Calculated properties

Li2CaS2 (space group P-3m1, #164) / r2SCAN+rVV10 / heat of formation -1.90 eV/atom
Mg2HgAs2 (space group Ibca, #73) / r2SCANh / V/N 24.4 Å^3/atom
(0001) TlRhGeSeS3 surface (space group R-3, #148) / r²SCAN / ionization potential 5.07 eV
MgBe3Se4 (space group P-4m2, #115) / HSE / calculated Eg^dir 3.51 eV / calculated Eg^SOC 3.37 eV